Calculated properties

## the reaction MoO2Br2* → MoO2Br* + Br* on Mo(110) precovered with 10.7 CO per nm², 1.12 nm² cell
optB88-vdW//rev-vdW-DF2 results
remark: the same calculation in rev-vdW-DF2 missed its lab check on clean surfaces' barriers; the saddle has no imaginary mode on a rigid slab; any barrier to entering the layer is left out
transition-state energy relative to the gas-phase reactant: -0.58 eV